{"formula": "monoclinic Nb₃WSe₈", "sg": "No. 8", "xc": "r²SCAN+rVV10", "Nb 4d orbital occupancy per atom": 4.1, "W 5d orbital occupancy per atom": 4.9, "E_F-referenced center of mass of the occupied W 5d partial DOS [eV]": -2.94, "Se 4p orbital occupancy per atom": 4.3, "E_F-referenced center of mass of the occupied Se 4p partial DOS [eV]": -3.11}
{"formula": "BaLa2Rh9", "sg": "R-3m", "xc": "r²SCAN", "Rh 4d orbital occupancy per atom": 8.3, "E_F-referenced center of mass of the occupied Rh 4d partial DOS [eV]": -2.31}
{"formula": "tetragonal Na₂CdSnS₄", "sg": "No. 82", "xc": "r²SCAN+rVV10", "Cd 4d orbital occupancy per atom": 10, "occupied Cd 4d band center relative to the valence band maximum [eV]": -7.28, "Sn 5s orbital occupancy per atom": 1.1, "occupied Sn 5s band center relative to the valence band maximum [eV]": -7.97, "Sn 5p orbital occupancy per atom": 2.0, "S 3p orbital occupancy per atom": 5.0}
{"formula": "tetragonal SrCu₄AsP₂", "sg": "No. 123", "xc": "r²SCAN", "P 3p orbital occupancy per atom": 4.2, "E_F-referenced center of mass of the occupied P 3p partial DOS [eV]": -4.29}
{"formula": "orthorhombic Cd₂BeO₃", "sg": "No. 36", "xc": "r²SCAN", "Cd 4d orbital occupancy per atom": 9.9, "occupied Cd 4d band center relative to the valence band maximum [eV]": -6.71, "O 2p orbital occupancy per atom": 5.2, "occupied O 2p band center relative to the valence band maximum [eV]": -2.20}
{"formula": "trigonal LaAg(SeO₄)₂", "sg": "No. 164", "xc": "r²SCAN", "Ag 4d orbital occupancy per atom": 9.9, "occupied Ag 4d band center relative to the valence band maximum [eV]": -0.84, "La 5d orbital occupancy per atom": 1.1, "occupied La 5d band center relative to the valence band maximum [eV]": -4.10, "La 4f orbital occupancy per atom": 0.2, "occupied La 4f band center relative to the valence band maximum [eV]": -2.92}
{"formula": "orthorhombic BaZn₂Bi₂", "sg": "No. 62", "xc": "r²SCAN+rVV10", "Ba 5p orbital occupancy per atom": 6.0, "E_F-referenced center of mass of the occupied Ba 5p partial DOS [eV]": -14.39, "Zn 3d orbital occupancy per atom": 10, "E_F-referenced center of mass of the occupied Zn 3d partial DOS [eV]": -7.78, "Bi 6s orbital occupancy per atom": 1.9, "E_F-referenced center of mass of the occupied Bi 6s partial DOS [eV]": -11.24}
{"formula": "C6H12N5NaO5", "sg": "P-1", "xc": "r²SCAN+rVV10", "C 2p orbital occupancy per atom": 2.8, "occupied C 2p band center relative to the valence band maximum [eV]": -5.41, "O 2p orbital occupancy per atom": 5.0, "occupied O 2p band center relative to the valence band maximum [eV]": -3.70, "N 2p orbital occupancy per atom": 3.2, "occupied N 2p band center relative to the valence band maximum [eV]": -4.34}
{"formula": "tetragonal ScAu₂Zn₄", "sg": "No. 136", "xc": "r²SCAN", "Sc 3d orbital occupancy per atom": 2.0, "E_F-referenced center of mass of the occupied Sc 3d partial DOS [eV]": -2.14, "Au 5d orbital occupancy per atom": 9.7, "E_F-referenced center of mass of the occupied Au 5d partial DOS [eV]": -5.38, "Zn 3d orbital occupancy per atom": 10, "E_F-referenced center of mass of the occupied Zn 3d partial DOS [eV]": -7.81}
{"formula": "FeNi3Pt4", "sg": "I4/mmm", "xc": "r²SCAN", "Fe 3d orbital occupancy per atom": 6.4, "E_F-referenced center of mass of the occupied Fe 3d partial DOS [eV]": -3.93, "Ni 3d orbital occupancy per atom": 8.7, "E_F-referenced center of mass of the occupied Ni 3d partial DOS [eV]": -2.09, "Pt 5d orbital occupancy per atom": 9.0, "E_F-referenced center of mass of the occupied Pt 5d partial DOS [eV]": -3.78}
{"formula": "tetragonal Ti₁₂CuIn₃", "sg": "No. 123", "xc": "r²SCAN", "In 5p orbital occupancy per atom": 2.8, "E_F-referenced center of mass of the occupied In 5p partial DOS [eV]": -2.49}
{"formula": "rhombohedral Ba₈AsP₃Br₄", "sg": "No. 166", "xc": "r²SCAN+rVV10", "Ba 5p orbital occupancy per atom": 6.0, "occupied Ba 5p band center relative to the valence band maximum [eV]": -12.80, "As 4s orbital occupancy per atom": 1.8, "occupied As 4s band center relative to the valence band maximum [eV]": -8.23, "As 4p orbital occupancy per atom": 5.0, "occupied As 4p band center relative to the valence band maximum [eV]": -0.31}
{"formula": "rhombohedral NaPrS₂", "sg": "No. 166", "xc": "r²SCAN", "Pr 5d orbital occupancy per atom": 1.8, "S 3p orbital occupancy per atom": 4.9, "occupied S 3p band center relative to the valence band maximum [eV]": -1.28}
{"formula": "monoclinic KEr(SO₄)₂", "sg": "No. 14", "xc": "r²SCAN", "O 2p orbital occupancy per atom": 4.9, "occupied O 2p band center relative to the valence band maximum [eV]": -2.75}
{"formula": "BaLaAg5Al5", "sg": "Pmmm", "xc": "r²SCAN", "Ag 4d orbital occupancy per atom": 9.7, "E_F-referenced center of mass of the occupied Ag 4d partial DOS [eV]": -5.42, "Al 3p orbital occupancy per atom": 2.6, "E_F-referenced center of mass of the occupied Al 3p partial DOS [eV]": -2.80}
{"formula": "cubic La₃Ir₄Sn₁₃", "sg": "No. 223", "xc": "r²SCAN", "La 5d orbital occupancy per atom": 2.2, "E_F-referenced center of mass of the occupied La 5d partial DOS [eV]": -3.01, "La 4f orbital occupancy per atom": 0.2, "E_F-referenced center of mass of the occupied La 4f partial DOS [eV]": -1.65, "Ir 5d orbital occupancy per atom": 8.1, "E_F-referenced center of mass of the occupied Ir 5d partial DOS [eV]": -3.04}
{"formula": "Gd7Pt3", "sg": "P63mc", "xc": "r²SCAN", "Gd 5d orbital occupancy per atom": 2.1, "E_F-referenced center of mass of the occupied Gd 5d partial DOS [eV]": -1.94, "Gd 4f orbital occupancy per atom": 7.0, "E_F-referenced center of mass of the occupied Gd 4f partial DOS [eV]": -5.63, "Pt 5d orbital occupancy per atom": 8.9, "E_F-referenced center of mass of the occupied Pt 5d partial DOS [eV]": -3.72}
{"formula": "ScMgZr2", "sg": "Pmm2", "xc": "r²SCAN", "Sc 3d orbital occupancy per atom": 1.9, "E_F-referenced center of mass of the occupied Sc 3d partial DOS [eV]": -0.97, "Zr 4d orbital occupancy per atom": 3.3, "E_F-referenced center of mass of the occupied Zr 4d partial DOS [eV]": -1.17}
{"formula": "hexagonal LiNbO₂", "sg": "No. 194", "xc": "r²SCAN", "Nb 4d orbital occupancy per atom": 3.3, "occupied Nb 4d band center relative to the valence band maximum [eV]": -3.83, "O 2p orbital occupancy per atom": 5.0, "occupied O 2p band center relative to the valence band maximum [eV]": -5.64}
{"formula": "rhombohedral TlMg₄Mn₆O₁₅", "sg": "No. 155", "xc": "r²SCAN+U", "O 2p orbital occupancy per atom": 5.1, "occupied O 2p band center relative to the valence band maximum [eV]": -3.50}
{"formula": "tetragonal Y₂CoIr₃Ge₄", "sg": "No. 115", "xc": "r²SCAN", "Ge 4s orbital occupancy per atom": 1.4, "E_F-referenced center of mass of the occupied Ge 4s partial DOS [eV]": -9.59, "Ge 4p orbital occupancy per atom": 2.9, "E_F-referenced center of mass of the occupied Ge 4p partial DOS [eV]": -4.04}
{"formula": "Ru2RhPt", "sg": "Pmma", "xc": "r²SCAN", "Ru 4d orbital occupancy per atom": 7.1, "E_F-referenced center of mass of the occupied Ru 4d partial DOS [eV]": -3.20, "Rh 4d orbital occupancy per atom": 8.2, "E_F-referenced center of mass of the occupied Rh 4d partial DOS [eV]": -2.88, "Pt 5d orbital occupancy per atom": 8.8, "E_F-referenced center of mass of the occupied Pt 5d partial DOS [eV]": -3.96}
{"formula": "monoclinic KPb(CO₃)₂", "sg": "No. 15", "xc": "r²SCAN", "C 2p orbital occupancy per atom": 1.4, "E_F-referenced center of mass of the occupied C 2p partial DOS [eV]": -6.57, "O 2p orbital occupancy per atom": 4.7, "E_F-referenced center of mass of the occupied O 2p partial DOS [eV]": -3.87}
{"formula": "triclinic C₁₆H₁₅BrN₂OS₂", "sg": "No. 2", "xc": "r²SCAN+rVV10", "N 2p orbital occupancy per atom": 3.2, "occupied N 2p band center relative to the valence band maximum [eV]": -5.57, "S 3p orbital occupancy per atom": 4.0, "occupied S 3p band center relative to the valence band maximum [eV]": -2.16, "Br 4p orbital occupancy per atom": 5.0, "occupied Br 4p band center relative to the valence band maximum [eV]": -2.82}
{"formula": "tetragonal LaMn₂P₂", "sg": "No. 139", "xc": "r²SCAN", "La 5d orbital occupancy per atom": 2.2, "La 4f orbital occupancy per atom": 0.2, "E_F-referenced center of mass of the occupied La 4f partial DOS [eV]": -2.38, "Mn 3d orbital occupancy per atom": 5.6, "E_F-referenced center of mass of the occupied Mn 3d partial DOS [eV]": -3.44, "P 3p orbital occupancy per atom": 4.0}
{"formula": "Ca8Sb4H2O", "sg": "I4/mmm", "xc": "r²SCAN", "H 1s orbital occupancy per atom": 1.7, "occupied H 1s band center relative to the valence band maximum [eV]": -4.27}
{"formula": "monoclinic KNdSiSe₄", "sg": "No. 4", "xc": "r²SCAN+rVV10", "K 3p orbital occupancy per atom": 6.0, "occupied K 3p band center relative to the valence band maximum [eV]": -13.23, "Nd 5d orbital occupancy per atom": 1.8, "Si 3p orbital occupancy per atom": 2.3, "Se 4p orbital occupancy per atom": 4.7, "occupied Se 4p band center relative to the valence band maximum [eV]": -1.83}
{"formula": "SrCaAsI", "sg": "R3m", "xc": "r²SCAN+rVV10", "As 4s orbital occupancy per atom": 1.8, "occupied As 4s band center relative to the valence band maximum [eV]": -8.82, "As 4p orbital occupancy per atom": 5.0, "occupied As 4p band center relative to the valence band maximum [eV]": -0.68, "I 5p orbital occupancy per atom": 5.7, "occupied I 5p band center relative to the valence band maximum [eV]": -3.72}
{"formula": "monoclinic CrNbMoO₆", "sg": "No. 15", "xc": "r²SCAN+U", "Cr 3d orbital occupancy per atom": 4.1, "occupied Cr 3d band center relative to the valence band maximum [eV]": -2.99, "Nb 4d orbital occupancy per atom": 2.5, "occupied Nb 4d band center relative to the valence band maximum [eV]": -5.36, "Mo 4d orbital occupancy per atom": 3.7, "occupied Mo 4d band center relative to the valence band maximum [eV]": -3.96}
{"formula": "HfNiPtGa", "sg": "F-43m", "xc": "r²SCAN", "Hf 5d orbital occupancy per atom": 3.1, "E_F-referenced center of mass of the occupied Hf 5d partial DOS [eV]": -3.53, "Ni 3d orbital occupancy per atom": 8.9, "E_F-referenced center of mass of the occupied Ni 3d partial DOS [eV]": -1.87, "Pt 5d orbital occupancy per atom": 8.8, "E_F-referenced center of mass of the occupied Pt 5d partial DOS [eV]": -4.46}
{"formula": "rhombohedral NaAgPb₂Br₆", "sg": "No. 146", "xc": "r²SCAN+rVV10", "Ag 4d orbital occupancy per atom": 9.9, "occupied Ag 4d band center relative to the valence band maximum [eV]": -1.74, "Pb 6s orbital occupancy per atom": 2.0, "occupied Pb 6s band center relative to the valence band maximum [eV]": -6.68, "Pb 6p orbital occupancy per atom": 1.4, "Br 4p orbital occupancy per atom": 5.5}
{"formula": "trigonal BaGaTeO₆", "sg": "No. 163", "xc": "r²SCAN", "Te 5s orbital occupancy per atom": 0.7, "E_F-referenced center of mass of the occupied Te 5s partial DOS [eV]": -8.85, "Te 5p orbital occupancy per atom": 1.2, "E_F-referenced center of mass of the occupied Te 5p partial DOS [eV]": -4.75, "O 2p orbital occupancy per atom": 5.0, "E_F-referenced center of mass of the occupied O 2p partial DOS [eV]": -2.06}